Computed values

Formula	System	Theory	Remark	Breaking C-H bond distance at the TS [Å]	TS imaginary mode frequency with a frozen slab (absolute value) [cm^-1]	q_Bader(ads) at the TS [e]	Zero-point energy contribution to the forward activation barrier [eV]
*CH2CHC → *CHCHC + *H over Rh(211)	-	rev-vdW-DF2	-	1.57	807	-0.45	-0.12
reaction Mo(N(CH3)2)4* → Mo(CH3NCH2)(N(CH3)2)3* + H* on Si-terminated tetragonal MoSi2(112) precovered with 15.7 Si per nm²	supercell area of 1.65 nm²	rev-vdW-DF2	the barrier may be too high, as the path starts above the reactants' lowest state; the layer rearranges into a lower form than its reference; the search may have missed a lower arrangement of the layer; the layer is metastable	1.72	455	-1.13	-0.16